Computed values

## α-cristobalite SiO2(101) terminated by 4.9 non-geminal single silanol groups per nm², reaction O-AlCl2* + H → O-AlCl* + HCl (ligand's removal by a hydrogen atom; following O-H* + AlCl3 → O-AlCl2* + HCl; the grafted Al is bonded to one O and one OH of the surface), 1.63 nm² cell
transition-state theory on RPBE//r²SCAN+rVV10 results
remark: not checked against measurements
log10 of the rate of crossing the barrier in s⁻¹ (from the gas at 1 Torr, per free site, 100 °C): -6.2
log10 of the rate of crossing the barrier in s⁻¹ (from the gas at 1 Torr, per free site, 200 °C): -3.8
log10 of the rate of crossing the barrier in s⁻¹ (from the gas at 1 Torr, per free site, 300 °C): -2.2
log10 of the rate of crossing the barrier in s⁻¹ (from the gas at 1 Torr, per free site, 400 °C): -1.1

## beta-Si3N4 (0001) surface bearing 6.0 NH2 and 6.0 NH per nm², etch step (*N)2(*NH)Si(NH2) + HF(g) → (*N)(*NH)SiF(NH2) + *NH (HF breaking the Si-N back bond (to *N), with a neighbouring group of the surface as the proton's relay), 1.50 nm² cell
transition-state theory on rev-vdW-DF2//r²SCAN+rVV10 results
remark: r2SCAN+rVV10 missed its lab check on barriers
log10 of the rate of crossing the barrier in s⁻¹ (from the gas at 1 Torr, per free site, 250 °C): -9.8
log10 of the rate of crossing the barrier in s⁻¹ (from the gas at 1 Torr, per free site, 600 °C): -5.0
log10 of the rate constant of crossing the barrier in s⁻¹ (from the adsorbed state, 25 °C): -20.3
log10 of the rate constant of crossing the barrier in s⁻¹ (from the adsorbed state, 250 °C): -6.3
log10 of the rate constant of crossing the barrier in s⁻¹ (from the adsorbed state, 600 °C): 1.2

## clean Si(001)-2×1, reaction GeH3SiH3(g) → GeH3* + SiH3* (dissociative adsorption; the two halves go to opposite ends of two neighbouring dimers) at whichever two nearby dimer atoms give the lowest path (bare Si and bare Si), 2.36 nm² cell
transition-state theory on rev-vdW-DF2//r²SCAN+rVV10 results
remark: r2SCAN+rVV10 missed its lab check on barriers; other bonds change too
log10 of the rate of crossing the barrier in s⁻¹ (from the gas at 1 Torr, per free site, 400 °C): 3.1
log10 of the rate of crossing the barrier in s⁻¹ (from the gas at 1 Torr, per free site, 600 °C): 2.9
log10 of the rate of crossing the barrier in s⁻¹ (from the gas at 1 Torr, per free site, 800 °C): 2.7
log10 of the rate of crossing the barrier in s⁻¹ (from the gas at 1 Torr, per free site, 1000 °C): 2.7
log10 of the rate constant of crossing the barrier in s⁻¹ (from the adsorbed state, 400 °C): 9.6
log10 of the rate constant of crossing the barrier in s⁻¹ (from the adsorbed state, 600 °C): 10.3

## H-covered pseudomorphic Si0.5Ge0.5(001)-2×1 with the in-plane lattice of Si, film strain −2.0%, reaction Ge2H6(g) + H* → GeH3* + GeH4(g) (exchange with a surface group; the molecule's Ge atom gives one of its own H atoms to the leaving group, and takes the surface's) at a surface Si atom, 2.36 nm² cell
transition-state theory on rev-vdW-DF2//r²SCAN+rVV10 results
remark: not checked against measurements; a lower path may exist; one random arrangement of the alloy
log10 of the rate of crossing the barrier in s⁻¹ (from the gas at 1 Torr, per free site, 400 °C): -7.5
log10 of the rate of crossing the barrier in s⁻¹ (from the gas at 1 Torr, per free site, 600 °C): -5.1
log10 of the rate of crossing the barrier in s⁻¹ (from the gas at 1 Torr, per free site, 800 °C): -3.5
log10 of the rate of crossing the barrier in s⁻¹ (from the gas at 1 Torr, per free site, 1000 °C): -2.4
log10 of the rate constant of crossing the barrier in s⁻¹ (from the adsorbed state, 400 °C): 1.3
log10 of the rate constant of crossing the barrier in s⁻¹ (from the adsorbed state, 600 °C): 4.1

## otherwise clean GaN(11-20), reaction H2O(g) + H* → OH* + H2(g) (exchange with a surface group; the molecule's H atom bonds to the surface group's H atom, and the rest of the molecule stays on the surface) at a surface Ga atom, 1.14 nm² cell
transition-state theory on HSE06-D3(BJ)//r²SCAN+rVV10 results
remark: not checked against measurements; the barrier may be largely the molecule's release from another site
log10 of the rate of crossing the barrier in s⁻¹ (from the gas at 1 Torr, per free site, 700 °C): 1.0
log10 of the rate of crossing the barrier in s⁻¹ (from the gas at 1 Torr, per free site, 900 °C): 1.3
log10 of the rate of crossing the barrier in s⁻¹ (from the gas at 1 Torr, per free site, 1100 °C): 1.5
log10 of the rate constant of crossing the barrier in s⁻¹ (from the adsorbed state, 700 °C): 3.9
log10 of the rate constant of crossing the barrier in s⁻¹ (from the adsorbed state, 900 °C): 5.6
log10 of the rate constant of crossing the barrier in s⁻¹ (from the adsorbed state, 1100 °C): 6.7

## (110) surface of germanium with every outermost atom terminated by a single hydrogen atom, etch step (*Ge)(*GeH)2GeH + HBr(g) → (*Ge)(*GeH)2GeBr + H2(g) (HBr replacing H), 1.36 nm² cell
transition-state theory on RPBE//r²SCAN+rVV10 results
remark: r2SCAN+rVV10 missed its lab check on barriers
log10 of the rate of crossing the barrier in s⁻¹ (from the gas at 1 Torr, per free site, 25 °C): -17.0
log10 of the rate of crossing the barrier in s⁻¹ (from the gas at 1 Torr, per free site, 250 °C): -8.2
log10 of the rate of crossing the barrier in s⁻¹ (from the gas at 1 Torr, per free site, 600 °C): -3.4

## clean GaAs(110), reaction AsH3(g) → AsH2* + H* (dissociative adsorption; AsH2 goes to the Ga atom and H to the As atom) at two bonded surface atoms (bare Ga and bare As), 1.35 nm² cell
transition-state theory on RPBE//r²SCAN+rVV10 results
remark: r2SCAN+rVV10 missed its lab check on barriers
log10 of the rate of crossing the barrier in s⁻¹ (from the gas at 1 Torr, per free site, 400 °C): -6.1
log10 of the rate of crossing the barrier in s⁻¹ (from the gas at 1 Torr, per free site, 550 °C): -4.5
log10 of the rate of crossing the barrier in s⁻¹ (from the gas at 1 Torr, per free site, 700 °C): -3.3